Computed values

At the PBEsol ΔSCF on r2SCAN+rVV10 geometries level, an S atom (bonded to H and C, and to Ta of the surface) of intact adsorbed MeSH on distorted cubic TaN(100) without adsorbates (coverage 0.65 per nm²) (remark: not checked against measurements; the thin slab distorts; the surface is metastable, as it has a lower form; the slab is probably too thin, so it may be 0.4 eV off) shows a core-level S 2p3/2 binding-energy shift (relative to S bonded to H and C in gaseous MeSH, after adding the adsorbate-free surface's work function) of -1.68 eV.

At the PBEsol ΔSCF on r2SCAN+rVV10 geometries level, an S atom (in COS; bonded to C) of reacted COS (inserted into a surface Si-Si bond) on Si(100)-(2×1), with one OH and one H on each dimer, and every OH on the same side of the row (coverage 0.85 per nm²) (remark: not checked against measurements; the surface is metastable, as it has a lower form; other products may be lower; less sure, as electrons probably drifted into a level that the hole pulls down) shows a ΔBE(S 2p3/2) vs. S bonded to C in COS(g) of -4.50 eV.

At the HSE06 ΔSCF on r2SCAN+rVV10 geometries level, an S atom (in CH3S; bonded to C, and to 2 Zr of the surface; accepting an H bond from O) of reacted MeSH (split into CH3S (on Zr) and H (on O)) on bare (-111) surface of monoclinic ZrO2 (coverage 0.75 per nm²) (remark: not checked against measurements; other products may be lower) shows a core-level S 2p3/2 binding-energy shift (relative to S bonded to H and C in gaseous MeSH) of -2.78 eV.

At the HSE06 ΔSCF on r2SCAN+rVV10 geometries level, an S atom (in ClOS; bonded to O and Cl, and to O of the surface) of reacted SOCl2 (split into ClOS (on Hf and O) and Cl (on Hf)) on bare (-111) surface of monoclinic HfO2 (coverage 0.76 per nm²) (remark: not checked against measurements; other products may be lower; less sure, as electrons probably drifted into a level that the hole pulls down) shows a ΔBE(S 2p3/2) vs. S bonded to O and 2 Cl in SOCl2(g) of -1.47 eV.

According to PBEsol ΔSCF on r2SCAN+rVV10 geometries, an S atom (bonded to 2 H, and to 2 Co of the surface) of intact adsorbed H2S on bare Co(0001) (coverage 1.19 per nm²) (remark: not checked against measurements; at best metastable, as a reacted form is lower) has an EB(S 2p3/2) + Φ(adsorbate-free surface) − EB(S 2p3/2 of S bonded to 2 H in gas-phase H2S) of -1.13 eV.

According to r2SCAN ΔSCF on r2SCAN+rVV10 geometries, an S atom (bonded to 4 W of the surface) of reacted SF4 (split into S (on W) and 4 × F (on W)) on pristine W(110) (coverage 0.88 per nm²) (remark: not checked against measurements; other products may be lower) has an EB(S 2p3/2) + Φ(adsorbate-free surface) − EB(S 2p3/2 of S bonded to 4 F in gas-phase SF4) of -10.59 eV, an initial-state S 2p3/2 binding energy shift (vs. S bound to 4 F in gaseous SF4, work function of the adsorbate-free surface added) of -6.00 eV and a final-state (FS) term of the S 2p3/2 CLS (ref. S bound to 4 F in SF4 gas, adsorbate-free surface WF added) of -4.59 eV.

According to r2SCAN ΔSCF on r2SCAN+rVV10 geometries, an S atom (bonded to 2 H, and to Ga of the surface) of intact adsorbed H2S on bare In0.5Ga0.5As(110) (coverage 0.69 per nm²) (remark: not checked against measurements; the alloy is an ordered stand-in) has a S 2p3/2 core-level shift with respect to S bound to 2 H atoms in gaseous H2S of -1.82 eV, a S 2p3/2 BE shift, initial-state part (reference: S bonded to 2 H in gas-phase H2S) of 1.38 eV and a final-state contribution to the S 2p3/2 core-level shift relative to S bonded to 2 H in gas-phase H2S of -3.20 eV.

At the r2SCAN ΔSCF on r2SCAN+rVV10 geometries level, an S atom (in CH3O3S, which has no bond to the surface; bonded to 3 O and C) of reacted MeSO3H (split into CH3O3S (with no bond to the surface) and H (on N)) on (111) surface of TiN with a full NH overlayer where the next nitrogen layer would lie (coverage 1.08 per nm²) (remark: not checked against measurements; an idealized termination; other products may be lower; the hole is probably overscreened in this small cell) shows a core-level S 2p3/2 binding-energy shift (relative to S bonded to 3 O and C in gaseous MeSO3H, after adding the adsorbate-free surface's work function) of -4.44 eV and a final-state (screening) part of the S 2p3/2 shift (relative to S bonded to 3 O and C in gaseous MeSO3H, after adding the adsorbate-free surface's work function) of -1.58 eV.

At the all-electron r2SCAN ΔSCF on r2SCAN+rVV10 geometries level, an S atom (bonded to 2 C) of gaseous dimethyl sulfide (Me2S) (isolated molecule) shows a S 2p3/2 core-level shift with respect to S bound to 2 H atoms in gaseous H2S of -1.28 eV.